## the reaction HfCl3* → HfCl2* + Cl* on Si-terminated HfSi(210) (axes b < c < a)
rev-vdW-DF2 results
remark: this method missed its lab check
activation barrier from the adsorbed reactant: 0.81 eV

## SiH3SiH2(ads) → SiH3(ads) + SiH2(ads) on IrSi(011) with Si termination, axes b < a < c
r2SCAN+rVV10//rev-vdW-DF2 results
remark: the same calculation in rev-vdW-DF2 missed its lab check; an adsorbate has partly split; further bonds break past the saddle
activation barrier from the adsorbed reactant: 0.70 eV

## loss of one H atom from adsorbed CH2CHCH2O to the Ru(0001) surface, leaving CH2CHCHO* and H*
rev-vdW-DF2 results
remark: this method missed its lab check
activation barrier from the adsorbed reactant: 0.47 eV

## loss of one H atom from adsorbed BHCl to the Mo(321) surface, leaving BCl* and H*
r2SCAN+rVV10//rev-vdW-DF2 results
remark: the same calculation in rev-vdW-DF2 missed its lab check
activation barrier from the adsorbed reactant: 0.29 eV